MgZrIrAl (F-43m); DFT-PBEsol; hole mass (harmonic mean over directions) 0.620 m_e; shear modulus (Hill average) 64.48 GPa; Young's modulus (Hill average) 169.2 GPa; elastic constant C11 193.2 GPa; elastic constant C12 128.3 GPa
LaTaSbO (P4/nmm); DFT-r2SCAN; formation energy -1.9 eV/atom
Ba3NbSn2O9 (P-3m1); DFT-PBEsol; volume 14 Å³/atom
Ti3Ag (P4/mmm); DFT (LDA); calculated band gap 0.0 eV